Formula & Case & Functional & Remark & E$_{seg}$ (referenced to the film center, negative if favorable) [eV per Al] \\
\hline
polar o-phase (Pca21) HfO$_2$ (001) film with 6 layers of metal ions and vacuum on both sides & polar axis c, 1×2 cell, with 2 × (OH⁻ added on the positive face and H⁺ added on the negative face), doped with 1 Al for Hf and 1 F for O per 52 Å² cell, dopants in the outermost cation layer at the polarization's positive face & r2SCAN on r2SCAN+rVV10 geometries & the same calculation in r2SCAN+rVV10 missed its lab check & -1.269 \\
slab model of the monoclinic ZrO$_2$ (-111) surface (P21/c, free-standing, 6 cation layers) & bare, doped with 1 Al for Zr and 1 interstitial H per 44 Å² cell, dopants in the outermost cation layer & PBEsol on r2SCAN+rVV10 geometries & the same calculation in r2SCAN+rVV10 missed its lab check & -1.126 \\